underdense amorphous InGaZnO4 of density 5.24 g/cm³, In atom (bonded to 4 O; to 5 O without the defect; 3.78 Å from the defect) at an O vacancy (charge 0; the missing O was bonded to 1 In, 1 Ga and 1 Zn; nearest metals Ga at 1.4 Å, Zn at 1.8 Å, In at 2.2 Å, Zn at 3.0 Å and In at 3.5 Å)
functional: r²SCAN
remark: not checked against measurements; a learned potential made the glass; with the core hole its sign may differ
In 1s XPS binding energy shift (initial-state approximation) referenced to the mean of all In sites in the defect-free film: 0.21 eV
initial-state In 1s core-level binding energy shift relative to the same atom in the defect-free structure: 0.19 eV